With DFT-r2SCAN, we obtain for Zn₂RhIr₃S₈ (space group P4̄3m) a formation enthalpy of -0.66 eV/atom.